Calculated properties

We ran r2SCAN on the (010) surface of Ag3 Li1 O6 Ru2 (C2/m) (8.9 Å film) and found that its total magnetic moment per atom is 0.2 Bohr magnetons per atom.